First-principles data

Al4Ga2P3Sb3 in Pmm2 by r2SCAN meta-GGA -> m_h* (harmonic average over directions) 0.220 m_e, relative energy vs. the P-4m2 ordering with 22% heteroatomic pairs 0.574 meV atom⁻¹
Si2Ge3C in P3m1 by DFT (PBEsol) -> mean atomic volume 17.9 Å3/atom
Cd2FN in Fd-3m, cell parameters taken from Ca2NF by HSE06 hybrid DFT -> DOS within ~0.4 eV of E_F 0.208 states/eV per atom
CePt in Cmcm, +3.6% uniaxial strain along [100] by r2SCAN meta-GGA -> net spin moment 0.43 μB/atom